Calculated properties

Q: What does HISS give for C2InSSc4 (11-20) (No. 187) (slab thickness = 6.7 Å)?
A: The theoretical band gap is 0.0 eV.

Q: What does optB88-vdW give for TiSTe (R-3m)?
A: The theoretical band gap is 0.0 eV.

Q: What does hybrid DFT (HSE06) give for Nb3Ti (110) (No. 225) (slab thickness = 13.8 Å)?
A: The theoretical band gap is 0.0 eV.

Task: estimate the hybrid DFT (HSE06) result for CaHPZn (No. 166).
Answer: theoretical band gap 1.5 eV

Q: What does HSE12s give for a (001) surface slab of Ba2Sr2Zn (approximately 13 Å thick, indexed in the ordered unit cell, with La on the outermost Sr sites)?
A: The theoretical band gap is 0.0 eV.

Q: What does HISS give for ordered SrMg0.5Zn0.5Bi2 (100) (No. 119) (slab thickness = 4.5 Å)?
A: The theoretical band gap is 1.0 eV.

Q: What does hybrid DFT (HSE06) give for ordered Sr0.5Ca0.5PbTe2 (No. 10)?
A: The theoretical band gap is 2.1 eV.

Task: estimate the rMS-RPBEl result for C2GaSeTi4 (No. 187).
Answer: theoretical band gap 0.0 eV

Task: estimate the DFT (LDA) result for ordered GeSe0.5Te0.5 (No. 11).
Answer: theoretical band gap 0.2 eV

Task: estimate the DFT (PBEsol) result for the (100) surface of AgIn2PSe2 (I-4m2) (6.3 Å film).
Answer: theoretical band gap 0.0 eV

Q: What does HISS give for La2O5Sn (No. 55)?
A: The theoretical band gap is 4.7 eV.

Q: What does r2SCAN+SOC give for the (110) surface of Rh2Pt3 (I4/mmm) (5.8 Å film)?
A: The theoretical band gap is 0.0 eV.

Task: estimate the r2SCAN+SOC result for La2SbTe3 (100) (No. 129) (slab thickness = 11.1 Å).
Answer: theoretical band gap 0.0 eV

Task: estimate the r2SCAN+D4 result for anticotunnite magnesium silicide (001) (slab thickness = 16.0 Å).
Answer: theoretical band gap 0.0 eV
As measured, bulk Mg2Si (antifluorite, Fm-3m) has a band gap of 0.77 eV (0 K, indirect).

Task: estimate the hybrid DFT (HSE06) result for ScZrP2 (P4/mmm).
Answer: theoretical band gap 0.0 eV

Task: estimate the BEEF-vdW result for CuIn3 (010) (No. 11) (slab thickness = 7.9 Å).
Answer: theoretical band gap 0.0 eV

Q: What does HISS+SOC give for AuBa2P (11-20) (No. 160) (slab thickness = 6.8 Å)?
A: The theoretical band gap is 1.1 eV.

Q: What does hybrid DFT (HSE06) give for ordered Au2C3Se2.5S0.5 (No. 1)?
A: The theoretical band gap is 0.1 eV.

Task: estimate the HISS result for the (0001) surface of PdAu2Zn2 (R-3m) (9.5 Å film).
Answer: theoretical band gap 0.0 eV

Q: What does B3LYP give for BaO5PbSr2 (No. 111)?
A: The theoretical band gap is 2.0 eV.

Task: estimate the hybrid DFT (HSE06) result for the (110) surface of WCo2Al (P4/mmm) (9.6 Å film).
Answer: theoretical band gap 0.0 eV

Task: estimate the HSE03 result for HfN6Sc5 (010) (No. 12) (slab thickness = 4.7 Å).
Answer: theoretical band gap 0.0 eV

Task: estimate the DFT (PBEsol) result for NaRhSe2 (No. 166).
Answer: theoretical band gap 0.5 eV

Task: estimate the hybrid DFT (HSE06) result for BaCu2Ga5 (010) (No. 71) (slab thickness = 10.6 Å).
Answer: theoretical band gap 0.0 eV